Task: estimate the r2SCAN+rVV10 result for Ge2La2S [R-3m].
Answer: total magnetic moment per atom 0.00 Bohr magnetons per atom

Q: What does phonons at Γ and the response to a field (r2SCAN) give for BiLiSr [P63/mmc] (temperature: 600, bands: hse06, carriers: electrons, doping: 19)?
A: The low-frequency dielectric constant used as input to AMSET is 23.3 and the effective PO phonon energy ħω_PO is 17 meV.

Q: What does a calculation of effective masses (r2SCAN on HSE06's structure, without spin-orbit coupling) give for spinel Ga2O4Zn?
A: The depth of the highest opposite-spin valence state below the valence band maximum is 0.00 eV.

Task: estimate the r2SCAN+D4 result for F4Ge2SSe [Imm2].
Answer: ΔHf -1.67 eV per atom